Calculated properties

When cubic TaNiGa (space group F-43m) ((001) biaxial strain, ε = -2%) is calculated with optB88-vdW, the lowest optical phonon at the zone centre (negative if imaginary) is 184.8 cm⁻¹.
We ran HSE06+D3 on trigonal HfP2O6F2 (space group P-3m1) and found that its lowest optical phonon at the zone centre (negative if imaginary) is 49.75 cm⁻¹.
When tetragonal Al2SbAs (space group P4/mmm) (under uniaxial strain of +2.4% in the [110] direction) is calculated with PET-OMat-S (machine-learned potential), the lowest optical phonon at the zone centre (negative if imaginary) is -100.2 cm⁻¹.
When AsNS2F6 (space group C2/m) (at 1.5 GPa) is calculated with r2SCAN+D3(BJ), the lowest optical phonon at the zone centre (negative if imaginary) is 68.46 cm⁻¹.
When monoclinic Zn3SSeTe (space group Cm) is calculated with PBEsol, the lowest optical phonon at the zone centre (negative if imaginary) is 59.47 cm⁻¹.
We ran PET-OMAD-S (machine-learned potential) on tetragonal Sc3Ru2Al (space group P4/mmm) and found that its lowest optical phonon at the zone centre (negative if imaginary) is 105.6 cm⁻¹.
We ran HISS on tetragonal SrRhGa (space group P4/nmm) ((001) biaxial strain, ε = -0.75%) and found that its lowest optical phonon at the zone centre (negative if imaginary) is 93.64 cm⁻¹.
We ran PBEsol on rhombohedral In2Ga3P3As2 (space group R3m) ((11-20) biaxial strain, ε = +1%) and found that its lowest optical phonon at the zone centre (negative if imaginary) is 37.74 cm⁻¹.
We ran r2SCAN+rVV10 on 1T-SiTe2 (space group P-3m1) (+2.4% biaxial strain in the (0001) plane) and found that its lowest optical phonon at the zone centre (negative if imaginary) is 78.06 cm⁻¹.
We ran r²SCAN on monoclinic K3RbGe2As4 (space group Cm) (under uniaxial strain of -2% in the [100] direction) and found that its lowest optical phonon at the zone centre (negative if imaginary) is 58.93 cm⁻¹.
We ran rVV10 on triclinic Nb2TiSnS8 (space group P-1) (under uniaxial strain of +1.5% in the [001] direction) and found that its lowest optical phonon at the zone centre (negative if imaginary) is -85.88 cm⁻¹.
We ran r²SCAN on hexagonal RuNi2Cu (space group P-6m2) ((11-20) biaxial strain, ε = +1%) and found that its lowest optical phonon at the zone centre (negative if imaginary) is 90.56 cm⁻¹.
We ran HSE06 on orthorhombic Ag2In (space group Cmcm) ((001) biaxial strain, ε = +1.5%) and found that its lowest optical phonon at the zone centre (negative if imaginary) is 61.51 cm⁻¹.
When tetragonal CsRbCd2Sb2 (space group P4mm) is calculated with PET-MAD-S 1.6 (machine-learned potential), the lowest optical phonon at the zone centre (negative if imaginary) is 47.07 cm⁻¹.
We ran PBEsol on orthorhombic CdHg2SSe2 (space group Cmc21) and found that its lowest optical phonon at the zone centre (negative if imaginary) is 22.45 cm⁻¹, its mean lattice thermal conductivity at 300 K is 0.861 W/(m K) and its mean lattice thermal conductivity at 300 K with a single isotope of each element is 0.864 W/(m K).
When CuAu-type CuInS2 ((001) biaxial strain, ε = +0.5%) is calculated with PET-MAD-S 1.6+D3(BJ) (machine-learned potential), the lowest optical phonon at the zone centre (negative if imaginary) is 62.38 cm⁻¹.